compound, case, method, remark, thermochemical threshold at 0 K [eV]
reaction MoOS(g) + e⁻ → MoS⁺(g) + O(g) + 2e⁻, -, CCSD(T)//ωB97X-D3(BJ), not checked against measurements; some of this molecule's thresholds have a large triples correction; spin-contaminated, 13.68
gas-phase dissociative ionization e⁻ + AlMe(OiPr) → AlMe + OiPr⁺ (rearranged) + 2 e⁻, -, B2GP-PLYP-D3(BJ)//ωB97X-D3(BJ), not checked against measurements, 9.11
gas-phase dissociative ionization e⁻ + ZnMe(OMe) → ZnMe⁺ + OCH3 + 2 e⁻, -, r²SCAN-D4//ωB97X-D3(BJ), not checked against measurements, 10.96
electron-induced dipolar dissociation of gaseous MoOS2 into S⁻ and MoOS⁺, -, CCSD(T)//ωB97X-D3(BJ), not checked against measurements; some of this molecule's thresholds have a large triples correction; spin-contaminated, 10.46
gas-phase dissociative ionization e⁻ + Re(NMe2) → Re⁺ + NMe2 + 2 e⁻, -, ωB97M-V//ωB97X-D3(BJ), not checked against measurements, 10.14
the gas-phase dissociative ionization e⁻ + ZnEt(iPr) → ZnEt⁺ + iPr + 2 e⁻, -, ωB97M-V//ωB97X-D3(BJ), not checked against measurements, 9.56
the gas-phase ion-pair formation e⁻ + BCl2(OiPr) → BCl(OiPr)⁺ + Cl⁻ + e⁻, -, CCSD(T)//ωB97X-D3(BJ), not checked against measurements, 7.89
gas-phase dissociative ionization e⁻ + AlH2(NHtBu) → AlH(NHtBu) + H⁺ + 2 e⁻, -, B2GP-PLYP-D3(BJ)//ωB97X-D3(BJ), not checked against measurements, 17.12
gas-phase dissociative ionization e⁻ + ZrCp(OH)2 → ZrCp(OH) + OH⁺ + 2 e⁻, -, PBE0-D3(BJ)//ωB97X-D3(BJ), not checked against measurements, 18.24
dissociative electron attachment to gas-phase IrCl(PF3) forming PF3⁻ and IrCl, -, ωB97M-V//ωB97X-D3(BJ), not checked against measurements, 2.61
dissociative electron attachment to gas-phase GeCl2(THF) yielding GeCl2⁻ and tetrahydrofuran, thf: tetrahydrofuran, ωB97M-V//ωB97X-D3(BJ), not checked against measurements, -0.60
the gas-phase dissociative ionization e⁻ + BH2(SiMe3) → BH2 + SiMe3⁺ + 2 e⁻, -, ωB97M-V//ωB97X-D3(BJ), not checked against measurements, 9.84